- ordered Hg0.5Zn0.5S0.25Te0.75 (space group Cm, No. 8): r²SCAN+D4 (remark: doubtful: the gap is so narrow that the bands may be inverted) electron effective mass 0.04 m₀
- AgAu3O6 (silver gold oxide) (space group P1, No. 1): DFT-PBEsol electron effective mass 1.27 m₀
- Ba4Bi2S (barium bismuth sulfide) (space group C2/m, No. 12): r²SCAN+SOC electron effective mass 0.33 m₀
- Sr3PSb (space group Pmmn): HLE17 electron effective mass 0.64 m₀